| crystal | symmetry | system | method | result |
|---|---|---|---|---|
| substitutional S on Al sites at the Σ5 (210)[001] STGB in L1₂ Al3Sc | - | GB solute coverage = 0.89 atoms nm⁻² | r2SCAN | minimum S–Al separation 2.26 Å; minimum S–Sc separation 2.69 Å; solute-induced expansion normal to the boundary (relative to the clean boundary) -0.01 Å |
| RuAl (ruthenium aluminide) | No. 221 | S interstitial, lowest-energy site, S coordinated by 2 Al and 4 Ru | r2SCAN | d_min(S-Al) 2.10 Å; d_min(S-Ru) 2.22 Å; d(S–nearest ideal Al site) 1.49 Å |